DFT results

* low-cristobalite SiO$_{2}$(101) carrying 4.9 single (Q³) SiOH groups per 100 Å², reaction Ta-O-H* + LaCp3 → Ta-O-La(C5H5)2* + CpH (next cycle's ligand exchange; following O-H* + TaCl5 → O-TaCl4* + HCl and then O-TaCl4* + H2O → O-TaCl3(OH)* + HCl and then O-TaCl3(OH)* + H2O → O-TaCl2(OH)2* + HCl and then O-TaCl2(OH)2* + H2O → O-TaCl(OH)3* + HCl and then O-TaCl(OH)3* + H2O → O-Ta(OH)4* + HCl; the grafted Ta is bonded to one O and one OH of the surface), 1.63 nm² cell: r2SCAN+rVV10 final length of the La-O bond formed in the reaction 2.37 angstrom